| Formula | Symmetry | System | Method | Remark | Result |
|---|---|---|---|---|---|
| baddeleyite-type HfO₂ | - | pair made of the O vacancy and Nb on the Hf site, charge -1, spin 1, on the O site with 4 Hf at a mean 2.20 Å, about C1 symmetry, nucleus: Hf with 7 O at 2.04 to 2.28 Å, 3.32 Å from the atom with the most spin | r²SCAN on HSE06 geometries | hardly checked against measurements for such a metal; the isotropic part lacks core polarization | isotropic hyperfine coupling constant of ¹⁷⁷Hf 5.04 MHz; ¹⁷⁷Hf anisotropic hyperfine parameter b (A∥ = a + 2b) -0.19 MHz |
| bixbyite In₂O₃ | Ia-3 | pair made of the F interstitial and Mo on the In site, charge +1, spin 1/2, on the In site with 6 O at a mean 2.19 Å, about C1 symmetry, nucleus: In with 6 O at 2.12 to 2.25 Å, 3.37 Å from the atom with the most spin | PBEsol on HSE06 geometries | the isotropic part lacks core polarization | Fermi contact hyperfine parameter a of ¹¹⁵In 133 MHz; ¹¹⁵In dipolar hyperfine coupling T (A∥ = A_iso + 2T) 2.41 MHz |
| tetragonal TiO₂ | P4₂/mnm | cleavage along the (101) plane, structure type: rutile, bulk interlayer distance at the cut: 0.97 Å, termination: O on each side | PBEsol on rescaled r²SCAN geometries | not checked against measurements | unrelaxed work of separation (both surfaces combined) 3.65 J/m²; ideal cleavage strength (rigid separation, estimated at the opening where the r2SCAN stress peaks) 32.4 GPa |
| amorphous In-Zn-O with In:Zn = 2:1 | - | In atom (neighbours O at 2.07, 2.16, 2.18, 2.20, 2.27 and 2.45 Å; nearest metal In at 3.12 Å), no defects, quench #3 | r²SCAN | not checked against measurements; a learned potential made the glass | initial-state In 1s core-level binding energy shift relative to the In average in the defect-free film -0.30 eV |
| amorphous 1:1:2 indium-gallium-zinc oxide | - | O atom (bonded to 1 Ga and 3 Zn; 2.60 Å from the defect) at an O vacancy holding one H (charge -1; as H on metal; the missing O was bonded to 2 Ga and 1 Zn; nearest metals Ga at 1.5 Å, Ga at 1.7 Å, Zn at 2.1 Å, Zn at 3.2 Å and Zn at 3.4 Å) | r²SCAN | such values missed their lab check; a learned potential made the glass; metals trap two of the electrons, and in HSE06 such forms are almost never as stable as charge +1 | ¹⁷O C_Q 3.01 MHz; asymmetry parameter of the nuclear quadrupole interaction 0.39 |
| Al diffusion along the coincidence interface of Ru(0001) with O-terminated α-quartz SiO2(0001) | - | matched at 13:4 surface cells, rotated by 13.9°, SiO2 strained by -0.9% and -0.9% | RPBE | the same calculation in r2SCAN missed its lab check; an idealized interface | segregation energy, E_seg, with respect to the most stable bulk site in Ru (negative for attraction) -2.51 eV |
| gas-phase reaction of CuI with CH₄ giving the oxidative-addition product CuH(CH₃)I | - | - | ωB97X-D3(BJ) | - | entropy of activation at 298 K and 1 bar relative to the separated reactants on the triplet path -81.3 J/(mol K); zero-point energy contribution to the activation enthalpy relative to the separated reactants on the triplet pathway -17.9 kJ mol⁻¹ |
| amorphous In-Ga-O with In:Ga = 1:1 | - | In atom (bonded to 6 O; 3.00 Å from the defect) at an O vacancy holding one H (charge -1; as H on metal; the missing O was bonded to 1 In and 2 Ga; nearest metals Ga at 1.6 Å, Ga at 1.6 Å, In at 2.3 Å, In at 3.4 Å and Ga at 3.6 Å) | r²SCAN | not checked against measurements; a learned potential made the glass; metals trap two of the electrons, and in HSE06 such forms are almost never as stable as charge +1; without the cell's charged background, about 0.2 eV higher per unit of positive charge; with the core hole its sign may differ | initial-state In 1s core-level binding energy shift relative to the In average in the defect-free film -0.38 eV; change in the atom's initial-state In 1s binding energy on introducing the defect -0.07 eV |
| amorphous 3:1:1 indium-gallium-zinc oxide | - | O atom (bonded to 2 In and 1 Ga; 2.42 Å from the defect) at interstitial H (charge -1; as H on metal; nearest metals Zn at 1.6 Å, In at 2.0 Å, In at 2.7 Å, Ga at 3.1 Å and In at 3.4 Å) | LAK on r²SCAN geometries | such values missed their lab check; a learned potential made the glass; usually not the lowest form at this charge | ¹⁷O C_Q 5.20 MHz |
| Ir(111) (clean surface) | - | N atom (in a molecule with no bond to the surface; bonded to H and 2 Si) of intact adsorbed SiMe3(NHSiMe3), adsorption density 0.98 nm⁻² | r²SCAN ΔSCF on r²SCAN+rVV10 geometries | not checked against measurements; at best metastable, as a reacted form is lower | core-level N 1s binding-energy shift (relative to N bonded to H and 2 Si in gaseous SiMe3(NHSiMe3), after adding the adsorbate-free surface's work function) -0.81 eV; initial-state part of the N 1s shift (relative to N bonded to H and 2 Si in gaseous SiMe3(NHSiMe3), after adding the adsorbate-free surface's work function) 0.92 eV; final-state (screening) part of the N 1s shift (relative to N bonded to H and 2 Si in gaseous SiMe3(NHSiMe3), after adding the adsorbate-free surface's work function) -1.73 eV |
| interstitial H in non-crystalline In-Mg oxide of metal ratio In:Mg = 5:1 | - | structure 2, 145 atoms per cell, EF = EC, μ = ½E(H₂) | HSE06 (relaxed in HSE06) | a learned potential made the glass; not checked against measurements; includes a lasting rearrangement of the glass | formation energy of a hydroxyl with two nearby trapped electrons at the most stable site in charge state -1 0.01 eV |
| CaF2(111) | - | reaction Ca(CO)* + CO(g) → Ca(CO)2* at a top Ca atom (originally bonded to 7 F), 1.52 nm² cell | rev-vdW-DF2//r²SCAN+rVV10 | not checked against measurements; a state may be metastable | energy change on ligand uptake 2.59 eV |
| amorphous In-Ga-Zn oxide (In:Ga:Zn = 2:1:1) | - | O atom (bonded to 2 In, 1 Ga and 1 Zn; 2.75 Å from the defect) at an O vacancy holding one H (charge -1; as H on metal; the missing O was bonded to 1 In and 2 Ga; nearest metals Ga at 1.9 Å, Ga at 2.0 Å, In at 2.3 Å, In at 3.0 Å and Zn at 3.5 Å) | HSE06 on r²SCAN geometries | such values missed their lab check; a learned potential made the glass; it may ionize in a larger cell; metals trap two of the electrons, and in HSE06 such forms are almost never as stable as charge +1 | ¹⁷O C_Q -3.41 MHz |
| non-crystalline ZnSnO₃ | - | reaction Zn-O + H2 → Zn-H + H-O of one molecule with one Zn-O bond, on average for 3 bonds taken as representative | r²SCAN+rVV10 | barely checked against measurements; a learned potential made the glass; probably about 0.2 eV too low, to judge by coupled cluster on molecules; the search is unsure in glasses with a metal; reducing the cations instead may be far more favourable; at some sites the attacked bond doesn't fully break; a higher saddle may lie on the way; at some sites a higher saddle may lie on the way; at some sites the energy may include a settling of the glass | saddle-point energy (isolated molecule + pristine glass taken as zero) 1.69 eV |
| aqueous cleavage of the Si-Si bond of Si(OH)3-SiH2PH2 (a cluster model of phosphorus-doped silicon) by water | - | +3 explicit H2O, pure H2O, associative | ωB97M-V/C-PCM//B3LYP-D4 | this method missed its lab check | free energy of the pre-reaction complex with respect to the isolated reactants at 25 °C 8.9 kJ mol⁻¹; relative free energy ΔG of the adduct IM1 at 25 °C (separated reactants taken as zero) 56.0 kJ mol⁻¹; G_rel(TS2) for Si-Si scission and H transfer (T = 25 °C, isolated reactants = 0) 99.9 kJ mol⁻¹; relative free energy of the bond-cleaved second intermediate bearing a new group on its center (25 °C, sum of isolated reactants set to zero) 76.4 kJ mol⁻¹; Gibbs free energy change from the separated reactants to the product complex at 25 °C -98.5 kJ mol⁻¹ |
| alpha-Al2O3 | R-3c | interstitial W, charge +2, spin 1, about S6 symmetry, nucleus: W with 6 O at 2.08 Å and 2 Al at 2.31 Å, part of the defect and with the most spin | HSE06 | - | atomic spin population (Voronoi partitioning) 1.445 electrons; spin-up minus spin-down s occupation in the atom's PAW sphere 0.057 electrons; p-projected spin magnetization within the atom's PAW sphere 0.003 electrons; integrated d spin density inside the atomic PAW sphere 1.397 electrons; f component of the site's PAW-sphere spin magnetisation 0.001 electrons |
| uncovered Al(111) surface | - | reaction WCl4* → WCl3* + Cl* (further dissociation; following WCl5 → WCl4* + Cl*; the grafted W is bonded to four Al of the surface), in-plane supercell area 1.10 nm² | r²SCAN+rVV10 | not checked against measurements | energy change of the reaction 0.60 eV; reaction energy for forming the product at the most favourable site found 0.25 eV |
| ferroelectric LiNbO3 | R3c | Pt on Li's site | G0W0@r²SCAN + r²SCAN relaxation energies | spin-orbit coupling matters here, and is left out; less sure for a partly filled d or f shell; an unsure finite-size correction; the host's gap is unsure; not converged with the cell's size; not checked against measurements | E(+4/+3) - E_VBM 0.77 eV |
| breaking of the Si–H bond in SiH(OH)₂-H by aqueous OH⁻ | - | associative pathway, 3 additional explicit waters, etchant concentration 1 mol/L | B3LYP-D4/C-PCM | this method missed its lab check | Gibbs free energy increase at 25 °C between the two points that define the ωB97M-V barrier 58.6 kJ mol⁻¹ |
| w-AlN | - | pair made of the N vacancy and Hf on the Al site, charge 0, spin 1, about Cs symmetry, nucleus: Al with 4 N at 1.89 to 1.93 Å, 4.82 Å from the atom with the most spin | DD-PBE0 on HSE06 geometries | the isotropic part lacks core polarization | ²⁷Al isotropic hyperfine coupling constant 6.21 MHz; axial part b of the aluminum-27 hyperfine interaction (A∥ = A_iso + 2b) 0.61 MHz |
| substitutional N on an O site near the amorphous Al₂O₃/amorphous InGaZnO₄ interface | - | site in the amorphous InGaZnO₄ film, 6.6 Å off interface 2, bonds to 2 gallium, 1 indium and 1 zinc | HSE06 | one site in one model; a metastable level; includes a wider rearrangement of the stack; this method missed its lab check | 0/-1 trap level above the valence band edge of amorphous InGaZnO₄ 1.01 eV; CTL (0/-1) depth below the a-InGaZnO₄ CBM 1.61 eV; 0/-1 trap level above the valence band edge of amorphous Al₂O₃ 0.95 eV; CTL (0/-1) depth below the a-Al₂O₃ CBM 4.49 eV |
| amorphous In-Zn-O with In:Zn = 1:1 | - | O atom (bonded to 2 In and 1 Zn at 1.99 to 2.14 Å), no defects, quench #5 | r²SCAN with semicore states | such values missed their lab check; a learned potential made the glass | ¹⁷O C_Q 5.04 MHz |
| isolated Co adatom at the B-type step (triangular microfacet) on Ru(0001) | - | - | transition-state theory on r²SCAN+rVV10 with PBEsol's prefactor | this method missed its lab check on barriers; the program warned about an electronic state; the slab's magnetism may be an artefact | jump rate per path over the step edge to the lower terrace at 25 °C 70 s⁻¹; jump rate per path over the step edge to the lower terrace at 100 °C 9300 s⁻¹; jump rate per path over the step edge to the lower terrace at 250 °C 2.4e+06 s⁻¹; jump rate per path over the step edge to the lower terrace at 400 °C 5.4e+07 s⁻¹ |
| chlorine-passivated germanium (001) surface with 2×1 periodicity | - | neutral Te atom on Ge's site, in-plane supercell area 1.28 nm² | HSE06-D3(BJ)//r²SCAN+rVV10 | r2SCAN+rVV10 missed its lab check; includes a rearrangement of the surface; its electronic state is in doubt | E_seg(9→3), site below a dimer row, negative = favourable -1.19 eV |